Simulation summary

one-shot HSE06 on r2SCAN+rVV10 orbitals and geometries gives a free-standing (110) film of 8 cation layers cut from polar orthorhombic (Pca21) Hf0.5Zr0.5O2 (polar axis c, Hf and Zr in alternate planes, at -3% biaxial strain, bare) (remark: not checked against measurements; it may have no barrier to the lower form; only metastable) a surface energy (mean of both faces, relative to the equally strained crystal) of 1.75 J/m2 and an energy relative to the bulk monoclinic (P21/c) phase without strain of 629.8 meV per cation.
PBEsol on r2SCAN+rVV10 geometries gives a freestanding anatase (I41/amd) TiO2 (101) slab with 4 cation layers (pristine surfaces, ε_biaxial = -2%) (remark: not checked against measurements) a surface energy (mean of both faces, relative to the equally strained crystal) of 0.57 J/m2 and a magnitude of the difference between its faces' vacuum levels of 0.01 eV.
one-shot HSE06 on r2SCAN+rVV10 orbitals and geometries predicts that a freestanding (100)-oriented tetragonal HfO2 (P42/nmc) thin film with a thickness of 8 cation layers (hkl in the 3.6 × 3.6 × 5.2 Å cell setting, 1 H2O/37 Å² adsorbed on each face) (remark: the same calculation in r2SCAN+rVV10 missed its lab check; it may have no barrier to the lower form; only metastable) has a surface energy (mean of both faces, relative to the crystal and free H2O at 0 K) of 0.63 J/m2.
r2SCAN+rVV10 gives a free-standing (100) film of 8 cation layers cut from tetragonal (P42/nmc) ZrO2 (indexed on a 3.6 × 3.6 × 5.2 Å cell, with 1 H2O taken up on each face per 37 Å² cell) (remark: this method missed its lab check; it may have no barrier to the lower form; only metastable) a surface energy (mean of both faces, relative to the crystal and free H2O at 0 K) of 0.94 J/m2.
RPBE//rev-vdW-DF2 gives the (101) surface of MoSi2 (I4/mmm) (outer planes as cut: Si/Si/Mo/Si at depths of 0.0/1.0/2.0/3.0 Å, axes: 3.2 × 3.2 × 7.9 Å) (remark: not checked against measurements) a surface energy (at mid-range chemical potentials) of 2.53 J/m2.
LDA on r2SCAN+rVV10 geometries gives a free-standing (100) film of 8 cation layers cut from θ (C2/m) Al2O3 (indexed on a 11.8 × 2.9 × 5.6 Å cell, bare) (remark: not checked against measurements) a surface energy (mean of both faces) of 0.91 J/m2, an energy relative to the bulk α (corundum, R-3c) phase of 243.6 meV per cation, an energy of the crystal that it was cut from relative to the bulk α (corundum, R-3c) phase of 127.8 meV per cation and a magnitude of the difference between its faces' vacuum levels of 0.00 eV.